{"compound": "TiAlGe", "space_group": "P4/nmm", "method": "r2SCAN", "bulk modulus [GPa]": 110}
{"compound": "TlNiAlBr6", "space_group": "P-1", "method": "HSE06", "calculated band gap [eV]": 3.06}
{"compound": "CsYTe2", "space_group": "R-3m", "method": "r2SCAN", "density [g/cm³]": 4.97, "energy above competing phases [meV/atom]": -72, "cohesive energy [eV/atom]": 4.00}
{"compound": "Cu2Se3", "space_group": "C2", "method": "HSE06", "calculated band gap [eV]": 0.48}